DFT results

[a collision-limit estimate on ωB97M-V//PBE0-D3(BJ)] gas-phase reaction Zr(SiMe3)4 → Zr(SiMe3)3 + SiMe3 (remark: not checked against measurements): log10 of an upper bound on the high-pressure rate constant in s⁻¹ at 200 °C = -6.3, log10 of an upper bound on the high-pressure rate constant in s⁻¹ at 300 °C = -1.7, log10 of an upper bound on the high-pressure rate constant in s⁻¹ at 400 °C = 1.6
[r2SCAN ΔSCF] amorphous InGaZnO_x (In/Ga/Zn molar ratio 4/2/3), Zn atom (with a share of the trapped electrons; neighbours O at 1.94, 2.11 and 2.11 Å; nearest metal Ga at 2.46 Å; 4.82 Å from the defect) at interstitial H (charge -1; as a hydroxyl; nearest metals In at 2.3 Å, In at 2.5 Å, Zn at 2.5 Å, In at 2.6 Å and In at 2.8 Å) (remark: not checked against measurements; a learned potential made the glass; metals trap two of the electrons, and in HSE06 such forms are almost never as stable as charge +1; without the cell's charged background, about 0.2 eV higher per unit of positive charge): ΔEB(Zn 2p) with respect to the pristine-film Zn average = 0.36 eV
[BEEF-vdW on rescaled rev-vdW-DF2 geometries] stepped Rh(211) with one Rh atom at a depth of 0.7 Å replaced by C, relaxed C position: off-site (remark: the same calculation in rev-vdW-DF2 missed its lab check on pure metals; metastable, as a structure with a displaced host atom lies lower): ΔEf(C_Rh) vs. CH4(g) − 2 H2(g) and solid Rh = 2.45 eV, segregation energy E_seg with respect to the same type of site at a depth of 4.5 Å (negative if this site is favoured) = -1.01 eV
[HISS] Si, tin-vacancy complex (SnSi–VSi), total magnetization (μB): 1 for q = +1, 2 for q = 0 (remark: it has rearranged away from the named sites; the spin is unsure; this method missed its lab check): trap level Et − Ev (+/0) = 0.28 eV, trap depth Ec − Et (+/0) = 1.13 eV
[r2SCAN+rVV10//rev-vdW-DF2] solid Os(C6H8)(C6H6) (C6H8 has SMILES C1=CCCC=C1), molecular crystal, space group P212121, 4 formula units per primitive cell, hypothetical packing copied from the Ru analogue (remark: the same calculation in rev-vdW-DF2 missed its lab check on differences between like compounds): static sublimation energy without vibrational contributions = 108.7 kJ/mol, ΔH_subl at 298 K (est., static energy less 2RT) = 103.7 kJ/mol
[ωB97M-V//ωB97X-D3(BJ)] the gas-phase dissociation SnMe3(OSiH3)⁻ → SnMe2(OSiH3)⁻ + CH3 (remark: not checked against measurements; the ion is at best metastable; a dipole-bound anion wouldn't show in this basis): D(0 K) = 0.68 eV
[optB88-vdW//rev-vdW-DF2] AlClI3(ads) on Al3Ta(110) with Al termination (remark: the same calculation in rev-vdW-DF2 missed its lab check; a bond is so stretched that an adsorbate may be little more than its pieces): energy of formation from Al(s), HCl(g), HI(g) and H2(g) = -6.68 eV
[a collision-limit estimate on ωB97M-V//PBE0-D3(BJ)] gas-phase reaction Ga(CF3)3 → Ga(CF3)2 + CF3 (remark: not checked against measurements): log10 of an upper bound on the high-pressure rate constant in s⁻¹ at 200 °C = -12.2, log10 of an upper bound on the high-pressure rate constant in s⁻¹ at 300 °C = -6.6, log10 of an upper bound on the high-pressure rate constant in s⁻¹ at 400 °C = -2.7
[binary-encounter-Bethe (BEB) theory on Hartree-Fock orbitals with an ωB97M-V threshold] gaseous SnCl4(NH3), name: amminetetrachlorotin (remark: not checked against measurements): maximum total electron ionization cross section σ_max = 18.3 Å², electron energy at the ionization cross section maximum = 70 eV
[PBEsol] (Mg, Si)-codoped w-AlN with Mg on 16.7% and Si on 16.7% of cation sites, zero stress, one Al32Mg8Si8N48 special quasirandom structure (SQS): open-circuit LA velocity along c, vL^D = 10.40 km s⁻¹
[PBE0-D3(BJ)] gaseous Ta(NMe2)4: Ta-L bond length (L bound through N) = 1.990 Å, IAO partial charge of the central Ta atom = 1.30 e, atoms-in-molecules (AIM) charge of the central Ta atom = 2.31 e
[r2SCAN] amorphous form of InGaZnO4, Ga atom (bonded to 5 O; 3.59 Å from the defect) at an O vacancy holding two H (charge +2; as one H on metal and a hydroxyl; the missing O was bonded to 1 Ga and 3 Zn; nearest metals Zn at 1.8 Å, Zn at 1.9 Å, Zn at 2.7 Å, Ga at 3.1 Å and In at 3.4 Å) (remark: such values missed their lab check; a learned potential made the glass): ⁷¹Ga quadrupolar coupling constant C_Q = 22.8 MHz, electric field gradient asymmetry parameter = 0.33